Simulation summary

Within DD-r2SCAN, interstitial O in monoclinic zirconia (total magnetic moment 1 μB for q = +1 and 0 μB for q = 0) (remark: one charge is never the lowest (negative U); such values missed their lab check) is found to have a vertical emission energy for radiative electron capture at charge state +1 of 2.89 eV.
A S-on-As substitution neighboring a vacant As site in ZB gallium arsenide (total magnetic moment 1 μB for q = +1 and 0 μB for q = 0) was studied in HISS (remark: one charge is never the lowest (negative U); such values missed their lab check), where its vertical emission energy for radiative electron capture at charge state +1 equals 0.68 eV and its vertical optical transition energy for hole ionization at q = +1 equals 1.04 eV.
N on O's site in HfZrO4 (Pc) (on the O site with 2 Hf + 2 Zr neighbours at a mean 2.19 Å, net spin 1 μB at charge +4 and 0 μB at charge +3) was studied in r2SCAN (remark: it has rearranged away from the named sites; one charge is never the lowest (negative U); such energies were too low in their lab check), where its vertical emission energy for radiative electron capture at charge state +4 equals 2.78 eV.
Within r2SCAN, a P-on-Si substitution neighboring a vacant Si site in 4H-silicon carbide (hexagonal and quasi-cubic Si sites, net spin 2 μB at charge +1 and 3 μB at charge 0, metastable configuration at charge +1) (remark: the same atoms are lower as another defect; may be a broken-symmetry spin state; the spin is unsure; such energies were too low in their lab check) is found to have a vertical emission energy for radiative electron capture at charge state +1 of 1.98 eV, a vertical photoionisation energy for electron release from charge state 0 of 2.45 eV, a vertical optical emission energy, defect to valence band, charge 0 before capture of 0.16 eV and a vertical optical transition energy for hole ionization at q = +1 of 0.63 eV.
Ti on Hf's site next to a vacancy of O in monoclinic HfO2 (P21/c) (on the O site with 3 Hf neighbours at a mean 2.08 Å, net spin 2 μB at charge 0 and 1 μB at charge -1, in a metastable form at charge -1) was studied in HSE06 (remark: such energies were too low in their lab check), where its vertical emission energy for radiative electron capture at charge state 0 equals 0.28 eV and its vertical photoionisation energy for electron release from charge state -1 equals 2.24 eV.
Within DD-r2SCAN, a Fe-on-Ga substitution neighboring H in an interstitial position in beta-gallium oxide (No. 12) (6-coordinate Ga site, mean Ga–O bond length 2.00 Å, spin-only moments 4 μB (charge +2) and 5 μB (charge +1)) (remark: the pair isn't bound at some charges; such values missed their lab check) is found to have a vertical emission energy for radiative electron capture at charge state +2 of 3.80 eV.
A S-on-O substitution in cassiterite (tin dioxide) (total magnetic moment 1 μB for q = +1 and 0 μB for q = 0) was studied in r2SCAN (remark: one charge is never the lowest (negative U); such energies were too low in their lab check), where its vertical emission energy for radiative electron capture at charge state +1 equals 0.66 eV and its vertical optical transition energy for hole ionization at q = +1 equals 1.12 eV.
A Na-on-Mg substitution in magnesium oxide (No. 225) (total magnetic moment 1 μB for q = 0 and 0 μB for q = -1) was studied in HISS (remark: such values missed their lab check), where its vertical emission energy for radiative electron capture at charge state 0 equals 5.59 eV and its vertical optical transition energy for hole ionization at q = 0 equals 2.22 eV.
A Li-on-Ga substitution in 3C-gallium phosphide (total magnetic moment 1 μB for q = -1 and 0 μB for q = -2) was studied in HSE06 (remark: such energies were too low in their lab check), where its vertical emission energy for radiative electron capture at charge state -1 equals 1.60 eV and its vertical optical transition energy for hole ionization at q = -1 equals 0.66 eV.
Au on Ti's site in rutile TiO2 (P42/mnm) (net spin 1 μB at charge 0 and 0 μB at charge -1, in a metastable form at charge 0 and -1) was studied in HSE06 (remark: one charge is never the lowest (negative U); depends on the cell's size; the host also self-traps holes; a lower state was found; such energies were too low in their lab check), where its vertical optical emission energy, defect to valence band, charge -1 before capture equals 0.76 eV and its vertical optical transition energy for hole ionization at q = 0 equals 2.52 eV.
Within HSE06, Co on Ti's site in tetragonal SrTiO3 (I4/mcm) (net spin 3 μB at charge 0 and 4 μB at charge -1, in a metastable form at charge 0) (remark: depends on the cell's size; may include a distortion of the host itself; such energies were too low in their lab check) is found to have a vertical emission energy for radiative electron capture at charge state 0 of 1.41 eV and a vertical optical transition energy for hole ionization at q = 0 of 1.94 eV.
Within DD-r2SCAN, a Co-on-La substitution in hexagonal lanthanum oxide (total magnetic moment 5 μB for q = +1 and 4 μB for q = 0) (remark: the host also self-traps holes; such values missed their lab check) is found to have a vertical optical emission energy, defect to valence band, charge 0 before capture of 0.28 eV and a vertical optical transition energy for hole ionization at q = +1 of 2.54 eV.
A vacant In site neighboring a vacant O site in bixbyite indium oxide (No. 206) (6-coordinate In site, mean In–O bond length 2.19 Å, spin-only moments 2 μB (charge +3) and 1 μB (charge +2)) was studied in HSE06 (remark: the same atoms are lower as another defect; such energies were too low in their lab check), where its vertical emission energy for radiative electron capture at charge state +3 equals 1.19 eV.
Within DD-r2SCAN, a Sc-on-Al substitution neighboring H in an interstitial position in wurtzite aluminum nitride (total magnetic moment 1 μB for q = 0 and 0 μB for q = -1) (remark: one charge is never the lowest (negative U); such values missed their lab check) is found to have a vertical emission energy for radiative electron capture at charge state 0 of 2.70 eV, a vertical photoionisation energy for electron release from charge state -1 of 5.23 eV, a vertical optical emission energy, defect to valence band, charge -1 before capture of 1.42 eV and a vertical optical transition energy for hole ionization at q = 0 of 3.95 eV.
Re on Al's site in α-Al2O3 (R-3c) (net spin 0 μB at charge +4 and 1 μB at charge +3) was studied in HISS (remark: an unsure charge correction; such values missed their lab check), where its vertical emission energy for radiative electron capture at charge state +4 equals 7.45 eV and its vertical optical transition energy for hole ionization at q = +4 equals 2.00 eV.
Within HSE06, a vacant Si site neighboring H in an interstitial position in β-silicon nitride (total magnetic moment 1 μB for q = 0 and 0 μB for q = -1) (remark: such energies were too low in their lab check) is found to have a vertical emission energy for radiative electron capture at charge state 0 of 3.76 eV and a vertical optical transition energy for hole ionization at q = 0 of 2.01 eV.
H in an interstitial position in h-boron nitride (total magnetic moment 1 μB for q = 0 and 0 μB for q = -1) was studied in r2SCAN (remark: one charge is never the lowest (negative U); such energies were too low in their lab check), where its vertical emission energy for radiative electron capture at charge state 0 equals 1.77 eV, its vertical photoionisation energy for electron release from charge state -1 equals 3.48 eV, its vertical optical emission energy, defect to valence band, charge -1 before capture equals 1.30 eV and its vertical optical transition energy for hole ionization at q = 0 equals 3.02 eV.
A vacant Ge site neighboring H in an interstitial position in zinc-blende Si₀.₅Ge₀.₅ (ordered alloy, total magnetic moment 1 μB for q = 0 and 0 μB for q = -1) was studied in r2SCAN (remark: the same atoms are lower as another defect; the spin is unsure; a lower electronic state was found; such energies were too low in their lab check), where its vertical emission energy for radiative electron capture at charge state 0 equals 0.20 eV and its vertical optical transition energy for hole ionization at q = 0 equals 0.58 eV.
Ge on Zn's site in ZnTe (F-43m) (net spin 1 μB at charge +1 and 0 μB at charge 0) was studied in DD-r2SCAN (remark: such values missed their lab check), where its vertical emission energy for radiative electron capture at charge state +1 equals 1.29 eV, its vertical photoionisation energy for electron release from charge state 0 equals 1.81 eV, its vertical optical emission energy, defect to valence band, charge 0 before capture equals 0.69 eV and its vertical optical transition energy for hole ionization at q = +1 equals 1.20 eV.
Pt on a lattice site neighboring C in an interstitial position in diamond cubic silicon (net spin moment: 1 μB for charge +1, 0 μB for charge 0, metastable defect configuration for charge +1) was studied in HSE06 (remark: the same atoms are lower as another defect; the spin is unsure; such energies were too low in their lab check), where its vertical emission energy for radiative electron capture at charge state +1 equals 0.91 eV, its vertical photoionisation energy for electron release from charge state 0 equals 1.13 eV and its vertical optical transition energy for hole ionization at q = +1 equals 0.23 eV.
An In-on-Ga substitution neighboring a Zn-on-Ga substitution in wurtzite gallium nitride (total magnetic moment 1 μB for q = 0 and 0 μB for q = -1) was studied in HSE06 (remark: such energies were too low in their lab check), where its vertical emission energy for radiative electron capture at charge state 0 equals 2.37 eV and its vertical optical transition energy for hole ionization at q = 0 equals 0.84 eV.
Within HSE06, an Al-on-Si substitution neighboring F in an interstitial position in alpha-quartz silica (No. 154) (total magnetic moment 1 μB for q = +1 and 0 μB for q = 0) (remark: the same atoms are lower as another defect; such energies were too low in their lab check) is found to have a vertical emission energy for radiative electron capture at charge state +1 of 6.51 eV and a vertical optical transition energy for hole ionization at q = +1 of 1.31 eV.
Within HSE06, a Ti-on-Zn substitution in cubic zinc sulfide (total magnetic moment 1 μB for q = +1 and 2 μB for q = 0) (remark: such energies were too low in their lab check) is found to have a vertical emission energy for radiative electron capture at charge state +1 of 1.12 eV, a vertical photoionisation energy for electron release from charge state 0 of 1.88 eV, a vertical optical emission energy, defect to valence band, charge 0 before capture of 1.49 eV and a vertical optical transition energy for hole ionization at q = +1 of 2.25 eV.
Cu on Y's site in cubic Y2O3 (Ia-3) (on the Y site with 6 O neighbours at a mean 2.28 Å, net spin 2 μB at charge +2 and 1 μB at charge +1) was studied in HISS (remark: the same atoms are lower as another defect; such values missed their lab check), where its vertical emission energy for radiative electron capture at charge state +2 equals 4.08 eV.
An Al-on-Ga substitution neighboring a vacant Ga site in IGZO (No. 10) (cation-ordered structure, total magnetic moment 0 μB for q = -1 and 1 μB for q = -2, metastable configuration at q = -1) was studied in DD-r2SCAN (remark: one charge is never the lowest (negative U); a lower electronic state was found; such values missed their lab check), where its vertical emission energy for radiative electron capture at charge state -1 equals 3.29 eV and its vertical optical transition energy for hole ionization at q = -1 equals 0.79 eV.